Calculated properties

r2SCAN meta-GGA run on Ti3ZnIn2 (space group P4/mmm) finished: average Bader volume per Ti atom = 13.3 Å³, average Bader volume per Zn atom = 19.6 Å³, average Bader volume per In atom = 23.9 Å³
r2SCAN+U run on Rb3WCl2F6 (space group P-3m1) finished: 4p orbital population per Rb atom (occupied states) = 6.0, Rb 4p-band center vs. VBM (occupied states) = -9.50 eV, 5d orbital population per W atom (occupied states) = 2.9, W 5d-band center vs. VBM (occupied states) = -5.78 eV, 3p orbital population per Cl atom (occupied states) = 5.8, Cl 3p-band center vs. VBM (occupied states) = -1.28 eV